{"formula": "c-Si", "case": "Mo_Si center, charge 0, spin 1, about Td symmetry, nucleus: Si with 3 Si at 2.35 Å and 1 Mo at 2.45 Å, 2.45 Å from the atom with the most spin, mean of 4 alike", "xc": "DD-PBE0 on HSE06 geometries", "spin-up minus spin-down electron count in the atom's Voronoi cell [electrons]": 0.013}